Q: What does RPA@PBEsol//r2SCAN+rVV10 give for NH3 on the bare molybdenum (110) surface (coverage 0.89 per nm², intact) (remark: not checked against measurements)?
A: The adsorption energy, defined as E(adsorbate/surface) − E(surface) − E(free adsorbate) is -1.04 eV.

Task: estimate the ωB97M-V//r2SCAN+rVV10 result for SiHMe3 adsorbed on hydroxylated monoclinic HfO2(-111), with 2.3 terminal OH, 2.3 bridging OH and 2.3 H2O per nm² (coverage 0.76 per nm², intact) (remark: not checked against measurements).
Answer: adsorption energy, defined as E(adsorbate/surface) − E(surface) − E(free adsorbate) -0.70 eV

Q: What does r2SCAN+rVV10 give for the MoF6 adsorption complex on Si0.5Ge0.5(100)-(2x1) at an chlorine coverage of one atom per dimer atom (coverage 0.82 per nm², intact) (remark: not checked against measurements; the gap nearly closes, so it's sensitive to the cell and method; one random arrangement of the alloy)?
A: The adsorption energy, defined as E(adsorbate/surface) − E(surface) − E(free adsorbate) is -0.29 eV.

Task: estimate the ωB97M-V//r2SCAN+rVV10 result for SiF4 adsorbed on Si(100)-(2×1), with one NH2 and one H on each dimer, and every NH2 on the same side of the row (coverage 0.85 per nm², intact) (remark: not checked against measurements).
Answer: adsorption energy, defined as E(adsorbate/surface) − E(surface) − E(free adsorbate) -0.67 eV